First-principles data

Cl substituting for Ru at the Σ5 (310)[001] symmetric tilt grain boundary in RuAl with the CsCl structure, 1 solute atom per 0.84 nm² by RPBE (remark: not checked against measurements) → segregation energy at the most stable site, relative to a substitutional site in bulk RuAl (negative = favorable segregation) -1.58 eV